Computed values

Task: estimate the r²SCAN result for Cd_Ga substitutional defect at a 90° Shockley partial with Ga core in GaAs (F4̄3m) (Burgers vector 1/6⟨112⟩, line along ⟨110⟩, glide plane (111), core structure: glide set, with the double-period reconstruction, one defect per 16.0 Å of line) (remark: not checked against measurements; includes the potential of a charged line, which depends on the cell).
Answer: transition level above the bulk valence band (+1/-1, at the core) 0.53 eV